amorphous InGaZnO4 (cooled at 3 K/ps), O atom (bonded to 1 In, 1 Ga and 2 Zn at 1.87 to 2.24 Å), defect-free, quenched sample 3 by HSE06 on r²SCAN geometries (remark: such values missed their lab check; a learned potential made the glass) -> quadrupole coupling C_Q of ¹⁷O -3.63 MHz